{"compound": "CoTeO3", "space_group": "Pnma", "system": "(001) surface plane, d_slab = 10.5 Å", "method": "HISS", "remark": "not the ground state; doubtful: it includes the strain energy of another functional's geometry", "specific surface energy [J/m^2]": 0.48}
{"compound": "Hg8S6TeSe", "space_group": "Pm", "method": "MS1", "remark": "doubtful: it includes the strain energy of another functional's geometry", "formation enthalpy [eV per atom]": -0.14}
{"compound": "Zr2WMo3", "space_group": "R-3m", "method": "LDA", "near-Fermi-level density of states (DOS, window half-width ≈ 0.4 eV) [states/eV per atom]": 0.618}
{"compound": "TiIr4Al5", "space_group": "P4/mmm", "system": "(110) surface plane, d_slab = 8.3 Å", "method": "r²SCAN", "near-Fermi-level density of states (DOS, window half-width ≈ 0.2 eV) [states/eV per atom]": 0.482}
{"compound": "BaSr3S4", "space_group": "Cmmm", "system": "Se substituting for S (next to 2 Ba and 4 Sr), 1 in 16", "method": "HSE", "calculated maximum gap around the Fermi energy [eV]": 3.288, "calculated highest occupied to lowest unoccupied eigenvalue gap [eV]": 3.288}
{"compound": "Ru3Co3Ni2Al4", "space_group": "P2/m", "system": "Pd-on-Co substitution (8-fold site), 16.7% Pd doping", "method": "LDA", "remark": "doubtful", "total magnetic moment per cell [μ_B]": 1.251}
{"compound": "SiSbS3", "space_group": "R-3", "method": "rev-vdW-DF2", "optical absorption threshold at 10 per micron [eV]": 1.900, "reflectance at 589 nm [%]": 40.77, "k at 589 nm": 0.812, "RI at 193 nm": 1.955, "k at 193 nm": 1.928}
{"compound": "Ti2VO6", "space_group": "Pnnm", "system": "(100) surface plane, d_slab = 9.3 Å", "method": "HSE", "remark": "doubtful: the run may have ended in a false, metastable or unconverged electronic or spin state", "mean NN distance [Å]": 1.813, "min. internuclear distance [Å]": 1.690}
{"compound": "Ag2O3", "space_group": "Fdd2", "system": "Ge-on-Ag substitution, substituted fraction x = 1/12", "method": "r²SCAN", "cell length a [Å]": 10.51, "b [Å]": 13.03, "lattice parameter c [Å]": 3.604, "mean distance between the dopant and its 4 nearest neighbours [Å]": 1.860, "change in average atomic volume [%]": -1.354}
{"compound": "TiCo2Al5", "space_group": "I4/mmm", "method": "HSE", "near-Fermi-level density of states (DOS, window half-width ≈ 0.4 eV) [states/eV per atom]": 0.267}
{"compound": "WSeS", "space_group": "Cm", "method": "MACE-MPA-0+D3(BJ) (machine-learned potential)", "formation enthalpy [eV per atom]": -0.76}
{"compound": "NiV2S4", "space_group": "C2/m", "method": "HSEsol", "calculated Eg [eV]": 0.00}
{"compound": "Sc2PSb", "space_group": "P4/mmm", "method": "HISS", "near-Fermi-level density of states (DOS, window half-width ≈ 0.4 eV) [states/eV per atom]": 0.079}
{"compound": "VWGeSi3", "space_group": "Amm2", "system": "Fe-on-W substitution, substituted fraction x = 1/6", "method": "HSE", "substitution energy E_sub [eV]": 1.76}
{"compound": "Sc5Al3", "space_group": "P4/mmm", "system": "(110) surface plane, d_slab = 6.6 Å", "method": "GGA-PBEsol", "work function Φ [eV]": 3.50}
{"compound": "NaBa2O6I", "space_group": "I4/mmm", "method": "r²SCAN", "cell length a [Å]": 5.894, "lattice parameter c [Å]": 8.333}
{"compound": "GdAgSi", "space_group": "P-62m", "system": "Y-on-Gd substitution, substituted fraction x = 1/9", "method": "MACE-MPA-0 (machine-learned potential)", "substitution energy E_sub [eV]": -0.08}
{"compound": "Ca4Zn3Cu3Al2", "space_group": "Pm", "method": "r²SCAN", "elastic Debye temperature θD [K]": 351.2}
{"compound": "YSi2", "space_group": "P6/mmm", "system": "Na-on-Si substitution, 2.78% Na doping", "method": "HSE03", "near-Fermi-level density of states (DOS, window half-width ≈ 0.4 eV) [states/eV per atom]": 0.462}
{"compound": "Fe4Pt5", "space_group": "I4/mmm", "system": "(110) surface plane, d_slab = 17.0 Å", "method": "GGA-PBEsol", "work function Φ [eV]": 5.01}
{"compound": "PbCdZn2Se4", "space_group": "I-4", "system": "Ag-on-Pb substitution, substituted fraction x = 1/4", "method": "HSE", "remark": "doubtful", "total magnetic moment per cell [μ_B]": 0.000, "maximum local spin moment [μ_B]": 0.000}
{"compound": "CaFe4Al8", "space_group": "C2/m", "system": "neutral Al vacancy (14-fold site), 26-atom cell, from the pure elements", "method": "r²SCAN", "remark": "doubtful: it includes the strain energy of another functional's geometry", "E_f [eV]": 2.29}
{"compound": "Pt2SnSb3", "space_group": "Pm", "method": "optB88-vdW", "remark": "doubtful: it includes the strain energy of another functional's geometry", "formation enthalpy [eV per atom]": -0.32}
{"compound": "In3GaN4", "space_group": "R-3m", "system": "(11-20) surface, 6.4 Å film", "method": "GGA-PBEsol", "specific surface energy [J/m^2]": 1.47}